{"formula": "GeBr3", "sg": "R-3", "xc": "r²SCAN+D3(BJ)", "remark": "doubtful", "electron effective mass [m_e]": 1.31}
{"formula": "B-Ta2O5", "sg": "C2/c", "xc": "GLLB-SC", "electron effective mass [m_e]": 2.52}
{"formula": "sanmartinite (ZnWO4)", "xc": "GGA-PBEsol", "electron effective mass [m_e]": 1.37}
{"formula": "Cu2PbGeS2Se2", "sg": "C2", "xc": "GGA-PBEsol", "remark": "doubtful: it relaxed to a cell whose proportions differ from the given one's by over 8%", "electron effective mass [m_e]": 0.45}